Simulation summary

Formula; Case; Method; Remark; Calculated electronic band gap (of a single domain, on the supercell's k-mesh) [eV]; Calculated electronic band gap (with the walls, on the supercell's k-mesh) [eV]; Valence band edge relative to the single-domain value [eV]; Conduction band minimum relative to that of a single domain [eV]
180° ferroelectric domain wall parallel to (010) in the polar orthorhombic (Pca2_1) phase of HfO2; with the tetragonal pattern reversed and the polar layers in register, which is locally Pbca, strained across the polar axis by -1.5% along a and 0% along b; r2SCAN+rVV10; not checked against measurements; 4.98; 4.90; -0.01; -0.10